DFT results

r2SCAN meta-GGA run on Rb2PdBrCl2I (space group #38) finished: Hill-averaged shear modulus G_H = 7.08 GPa, Hill-averaged Young's modulus = 17.68 GPa, mixing energy relative to Rb2PdCl3I and Rb2PdBr3I in the Amm2 structure = -1.627 meV atom⁻¹, Poisson's ratio (Hill) = 0.249, longitudinal sound velocity v_l (polycrystalline) = 2.401 km/s, transverse wave speed c_T in a polycrystalline solid = 1.388 km/s
r2SCAN meta-GGA run on CoPtNi2Al4 (space group I4/mmm), neutral Pt-on-Ni antisite, 32-atom cell finished: mean outward relaxation of the nearest neighbours around the defect = 0.061 Å, largest displacement magnitude among host-lattice atoms = 0.063 Å
r²SCAN+D3(BJ) run on Sc2S3 (space group P-3m1), sheet, 3 layers finished: m_h* (harmonic average over directions) = 1.241 m_e
r2SCAN meta-GGA run on Y2Ru3CoSi4 (space group P-4m2), Fe substituting for Co, 1 in 4 finished: substitution energy E_sub = 0.68 eV
DFT (PBEsol) run on KNa2SbCl6 (space group #146), Cd_Na (site 1 of 2), 1 in 8 finished: unit cell dimension a = 7.146 Å, cell length c = 19.03 Å, avg. dopant–NN distance (6 neighbors) = 2.627 Å, relative change in volume per atom = -0.266 %
r²SCAN+D3(BJ)-ATM run on GaTaO4(100) surface (space group #109), 9.8 Å film finished: ionisation energy = 7.67 eV
r²SCAN+D3(BJ) run on Hf3TiS7Se (space group Cm), Ta substituting for Hf (next to 4 S and 2 Se), 1 in 9 finished: calculated maximum gap around the Fermi energy = 0.710 eV, calculated occupied-unoccupied gap = 0.000 eV
DFT (PBEsol) run on Na2BeGeCl6 (space group R3) finished: ΔE_f = -1.41 eV per atom
PET-OMat-S (machine-learned potential) run on Cd3Al2GaAs3Se3 (space group #8) finished: transverse wave speed c_T in a polycrystalline solid = 2.298 km/s, Θ_D (elastic) = 256.4 K
BEEF-vdW run on 4H-NbSe2, Cd_Nb (site 3 of 3), 1 in 12 (remark: doubtful: it includes the strain energy of another functional's geometry) finished: substitution energy E_sub = 3.18 eV
r²SCAN+rVV10 run on VWMoGe6 (space group Fmm2), (100) surface, 4.6 Å film finished: D(E) averaged from about 0.2 eV below to about 0.2 eV above E_F = 0.601 states/eV per atom
DFT (PBEsol) run on LiCeCu2P2(11-20) surface (space group #164), 5.9 Å film finished: calculated energy band gap = 0.00 eV
DFT (PBEsol) run on Mg4Pd3 (space group #148) (remark: doubtful) finished: D(E) averaged from about 0.4 eV below to about 0.4 eV above E_F = 0.388 states/eV per atom
r2SCAN meta-GGA run on Zr6SiSb2 (space group P31m), Nb substituting for Zr (12-fold site), 1 in 18 finished: substitution energy E_sub = 0.74 eV
DFT (PBEsol) run on CsPbInBr5Cl (space group #1) finished: mean Br NN distance = 2.688 Å
DFT (PBEsol) run on Pd2NiAu (space group R-3m) finished: magnetic moment = 0.32 μ_B/atom